Simulation summary

Task: estimate the DFT-PBEsol result for a two-dimensional crystal of ordered WS1.5Se0.5 (remark: doubtful).
Answer: ionization potential 5.35 eV

Q: What does r2SCAN+SOC give for a sheet of CdGeI6?
A: The ionization potential is 6.04 eV.

Task: estimate the DFT-r2SCAN result for a two-dimensional crystal of BiSbTe3.
Answer: ionization potential 5.26 eV

Task: estimate the HSE06@PBE result for a sheet of As2S3.
Answer: ionization potential 6.26 eV

Q: What does DFT (LDA) give for a two-dimensional crystal of Hf3Se5Te?
A: The ionization potential is 5.54 eV.

Task: estimate the HSEsol result for a two-dimensional crystal of SbInSeTe2 (lattice parameters set to SbBiSeTe2 values) (remark: doubtful).
Answer: ionization potential 5.52 eV

Q: What does DFT-PBE give for a two-dimensional crystal of ZrSe2?
A: The ionization potential is 5.69 eV.

Q: What does AM05 give for a two-dimensional crystal of ZrSnO4?
A: The ionization potential is 8.03 eV.

Q: What does rev-vdW-DF2 give for a two-dimensional crystal of SnSSe (remark: doubtful)?
A: The ionization potential is 6.20 eV.

Q: What does DFT-PBEsol give for a two-dimensional crystal of MoSSe (remark: doubtful)?
A: The ionization potential is 5.34 eV.

Q: What does DFT-PBE give for a two-dimensional crystal of Sb2Te3?
A: The ionization potential is 5.02 eV.

Q: What does DFT-PBEsol give for a two-dimensional crystal of ScTeI (remark: doubtful)?
A: The ionization potential is 5.77 eV.

Q: What does RPBE give for a two-dimensional crystal of TiSnS4?
A: The ionization potential is 6.33 eV.

Task: estimate the DFT-r2SCAN result for a sheet of Hf2N2ClBr (remark: doubtful).
Answer: ionization potential 6.85 eV

Task: estimate the vdW-DF result for a two-dimensional crystal of W2ZrS3Se3 (remark: doubtful).
Answer: ionization potential 5.79 eV

Q: What does RPBE+D3 give for a two-dimensional crystal of As2Se3?
A: The ionization potential is 5.07 eV.